With r2SCAN meta-GGA, we obtain for a (100) film of BaAgCuSb2 (about 7 Å thick (on the ordered crystal's own axes), with Co for the outermost Cu) (remark: doubtful) a work function of 3.92 eV.

Calculations on V_{Co}⁰ in CoIrSc2 (space group Fm-3m) (32-atom simulation cell, with respect to the elemental phases) with r2SCAN meta-GGA yield a defect formation energy of 0.81 eV.